With r2SCAN meta-GGA, we obtain for a sheet of HfZrS2Te2 (+0.5% uniaxial strain in its plane, at right angles to a shortest lattice vector) a strain-induced change in total energy of 0.164 meV atom⁻¹ and an in-plane uniaxial stress (+ tensile, − compressive) of 0.320 N/m.
Calculations on W4Se5Te3 in P3m1 (+1% biaxial strain in the (0001) plane) with PET-OMat-S+D3(BJ) (machine-learned potential) yield a strain-induced change in total energy of 2.587 meV atom⁻¹ and an avg. in-plane stress (+ = tension) of 1.903 GPa.
With DFT (PBEsol), we obtain for FeO6RuSr2 in C2/m, #12 (-0.5% uniaxial strain along [100]) (remark: doubtful) a strain-induced change in total energy of 0.081 meV atom⁻¹ and a uniaxial stress (tension positive) of -0.930 GPa.
Calculations on layered perovskite Ca3O7Ti2 (+0.75% biaxial strain in the (001) plane) with DFT (PBEsol) yield a strain-induced change in total energy of 1.052 meV atom⁻¹ and an avg. in-plane stress (+ = tension) of 1.962 GPa.